First-principles data

Task: estimate the evGW0@r²SCAN result for macedonite (lead(II) titanate) (uniaxial strain ∥ [100]: -2%).
Answer: computed lowest direct band-gap energy E_dir 3.927 eV